Computed values

We ran rev-vdW-DF2 on the (010) surface of ZrSi2 in Cmcm (outer planes as cut: Si2/Zr/Si/Si at depths of 0.0/2.1/2.9/4.5 Å, axes: 3.7 × 14.8 × 3.7 Å) (remark: not checked against measurements) and found that its E_vac − EF is 5.40 eV. As measured, ZrSi2 (Cmcm) has a work function of 3.95 eV.
When the (011) surface of Ni2Si in Pnma (outer planes as cut: Si2/Ni2/Ni2/Ni2 at depths of 0.0/0.2/1.0/1.4 Å, axes: 5.0 × 3.7 × 7.0 Å) is calculated with optB88-vdW//rev-vdW-DF2 (remark: not checked against measurements), the E_vac − EF is 5.00 eV. As measured, Ni2Si (Pnma) has a work function of 4.94 eV.
We ran rev-vdW-DF2 on a (111)-oriented surface of NiSi (nickel monosilicide) in Pnma (outer planes as cut: Si/Ni/Si2/Ni at depths of 0.0/0.2/0.4/0.6 Å, axes: 5.2 × 3.4 × 5.6 Å) (remark: not checked against measurements) and found that its E_vac − EF is 4.91 eV. Experiment gives NiSi (Pnma) a work function of 4.82 eV.
When a (11-21)-oriented surface of NbSi2 (niobium disilicide) in P6_422 (outer planes as cut: NbSi/Si/Si/NbSi at depths of 0.0/0.1/1.5/1.6 Å) is calculated with RPBE//rev-vdW-DF2 (remark: not checked against measurements), the E_vac − EF is 4.10 eV. Measurements on NbSi2 (P6222) find a work function of 4.19 eV (298 K).
When the (310) surface of CoSi in P213 (outer planes as cut: Co/Si/Si/Co at depths of 0.0/0.1/0.3/0.5 Å) is calculated with rev-vdW-DF2 (remark: not checked against measurements), the E_vac − EF is 4.95 eV. As measured, CoSi (P213) has a work function of 4.87 eV (polycrystal).
We ran RPBE on rescaled PBEsol geometries on a (223)-oriented surface of Ir (iridium) in Fm-3m (off-cut from (111), not reconstructed) (remark: not checked against measurements) and found that its E_vac − EF is 5.20 eV. Experiment gives Ir (fcc, Fm-3m) a work function of 5.27 eV (298 K).
When a (10-13)-oriented surface of VSi2 (vanadium disilicide) in P6_222 (outer planes as cut: Si/Si2/V/Si2 at depths of 0.0/0.3/0.6/0.9 Å) is calculated with rev-vdW-DF2 (remark: not checked against measurements), the E_vac − EF is 4.86 eV. In experiments on VSi2 (P6222), the work function is 3.2 eV (298 K).
When the (7 7 -2) surface of Mo in Im-3m (unreconstructed, vicinal to (110)) is calculated with RPBE on rescaled PBEsol geometries (remark: not checked against measurements), the E_vac − EF is 4.12 eV.
We ran rev-vdW-DF2 on a (110)-oriented surface of Mo5Si3 (pentamolybdenum trisilicide) in I4/mcm (outer planes as cut: Mo2/Si/Mo2/Mo2Si2 at depths of 0.0/0.1/1.0/2.4 Å, axes: 9.7 × 9.7 × 4.9 Å) (remark: not checked against measurements) and found that its E_vac − EF is 4.69 eV.
When a (101)-oriented surface of Al3Ta (tantalum trialuminide) in I4/mmm (outer planes as cut: Al/Al/Ta/Al at depths of 0.0/0.9/1.8/2.6 Å, axes: 3.8 × 3.8 × 8.6 Å) is calculated with optB88-vdW//rev-vdW-DF2 (remark: not checked against measurements), the E_vac − EF is 4.00 eV. As measured, Al3Ta (phase not stated) has a work function of 3 eV (1500 K, approximate).
When a (331)-oriented surface of NiSi2 (nickel disilicide) (unreconstructed fluorite lattice, miscut from (111), terraces capped by a whole Si-Ni-Si triple layer, energetically preferred edge in PBEsol with chemical potentials halfway between their limits, 6-coordinate Ni as the most undercoordinated atom, bulk stoichiometry preserved) is calculated with PBEsol (remark: not checked against measurements), the E_vac − EF is 4.73 eV.
When the (9 9 -2)-oriented surface of W (wolfram) in Im-3m (off-cut from (110), not reconstructed) is calculated with LDA on rescaled PBEsol geometries (remark: not checked against measurements), the E_vac − EF is 4.86 eV.
When Cu(100) with Mg in a quarter of its top layer is calculated with PBEsol (remark: the added element's arrangement is assumed), the E_vac − EF is 4.03 eV.
We ran PBEsol on a (112)-oriented surface of CoSi2 (cobalt disilicide) (fluorite structure, unreconstructed, vicinal to (111), terraces terminated by a complete Si-Co-Si trilayer, most stable edge termination in PBEsol at mid-range chemical potentials, lowest-coordinated atom 5-fold Si, Si excess of 1 per period relative to bulk plus terraces) (remark: not checked against measurements) and found that its E_vac − EF is 4.82 eV.
When one layer of pseudomorphic Cu on Rh(111) is calculated with r2SCAN+rVV10 (remark: the slab's magnetism may be an artefact; the added element's arrangement is assumed), the E_vac − EF is 4.84 eV.
When the Ni2Al3 (10-11) surface in P-3m1 (outer planes as cut: Al/Al2/Ni/Ni at depths of 0.0/0.1/1.4/1.5 Å, axes: 4.0 × 4.0 × 4.9 Å) is calculated with RPBE//rev-vdW-DF2 (remark: not checked against measurements), the E_vac − EF is 3.60 eV.
When a (201)-oriented surface of PtSi (platinum monosilicide) in Pnma (outer planes as cut: Si/Pt/PtSi/PtSi at depths of 0.0/0.3/0.6/1.7 Å, axes: 5.7 × 3.6 × 6.0 Å) is calculated with r2SCAN+rVV10//rev-vdW-DF2 (remark: not checked against measurements), the E_vac − EF is 5.05 eV. In the lab, PtSi (Pnma) shows a work function of 5.4 eV (300 K).
We ran RPBE//rev-vdW-DF2 on a (100)-oriented surface of RuAl (ruthenium monoaluminide) in Pm-3m (outer planes as cut: Al/Ru/Al/Ru at depths of 0.0/1.5/3.0/4.5 Å) (remark: not checked against measurements) and found that its E_vac − EF is 3.09 eV.
When a (301)-oriented surface of Al (aluminium) in Fm-3m (off-cut from (100), not reconstructed) is calculated with PBEsol (remark: not checked against measurements), the E_vac − EF is 4.25 eV. When Al (α-Al, fcc, Fm-3m) is measured, the work function is 4.28 eV.
We ran PBEsol on Ni-alloyed Ta(110), with a top-layer Ni fraction of 0.25 (remark: the added element's arrangement is assumed) and found that its E_vac − EF is 4.45 eV.
We ran r2SCAN+rVV10 on rescaled PBEsol geometries on the (221) surface of TiN in Fm-3m (unreconstructed, vicinal to N-ended (111), lowest-energy edge termination in PBEsol at midway chemical potentials, whose least coordinated atom is N with 3 neighbours, with 0.67 fewer N atoms per period than the crystal and its terraces would have) (remark: not checked against measurements) and found that its E_vac − EF is 4.89 eV. In the lab, TiN (Fm-3m) shows a work function of 3.75 eV.
When the (6 -1 1)-oriented surface of NiAl (nickel monoaluminide) in Pm-3m (unreconstructed, vicinal to Al-ended (100), second lowest-energy edge termination in PBEsol at midway chemical potentials, whose least coordinated atom is Al with 6 neighbours, stoichiometric) is calculated with PBEsol (remark: not checked against measurements), the E_vac − EF is 3.99 eV.
When brittle cleavage along a (111) sheet of Cu solutes occupying Pt lattice sites in Pt (platinum) in Fm-3m (3.72 Cu atoms/nm² (1 per 4 primitive surface cells), charge-neutral supercell, cleaved between atomic layers 2.27 Å apart, Cu on the relaxed cleavage surface) is calculated with r2SCAN (remark: a lower, probably false magnetic state was set aside), the E_vac − EF (of the face with Cu) is 5.54 eV.
We ran rev-vdW-DF2 on the CuAl (100) surface in C2/m (outer planes as cut: AlCu/Cu/Al/Al at depths of 0.0/1.1/1.2/1.5 Å, axes: 12.1 × 4.1 × 6.9 Å) (remark: not checked against measurements) and found that its E_vac − EF is 4.49 eV.